First-principles data

r²SCAN+D3(BJ) run on Al3Pd7(110) slab (space group C2/m), 11.6 Å slab finished: average DOS within approximately ±0.2 eV of the Fermi level = 0.323 states/eV per atom